Li2MgPb [Fm-3m] by r²SCAN => unscreened intraband plasma energy 4.95 eV, lowest volume plasmon energy E_p 1.15 eV, width of the transparency window above the plasmon 0.00 eV, α_s (opaque sample) 40 %, visible transmittance T_vis at a film thickness of 10 nm 6 %, avg. Im ε_inter for λ from 800 to 2500 nm 4.8
Y5Cu2Ga [I4/mcm] by r²SCAN => n(Y 4d) per atom summed over filled states 2.1, centre of gravity of the occupied Y 4d states with respect to the Fermi energy -1.46 eV, n(Cu 3d) per atom summed over filled states 9.7, centre of gravity of the occupied Cu 3d states with respect to the Fermi energy -3.36 eV, n(Ga 4s) per atom summed over filled states 1.2, centre of gravity of the occupied Ga 4s states with respect to the Fermi energy -6.09 eV
Ti [Fmmm] by r²SCAN => bandwidth of hyperbolic dispersion 0.00 eV, avg. Im ε_inter for λ from 800 to 2500 nm 31
NICl [P21/c] by r²SCAN+rVV10 => distance between nearest nitrogen atoms 1.09 Å, I–Cl nearest-neighbor distance 2.57 Å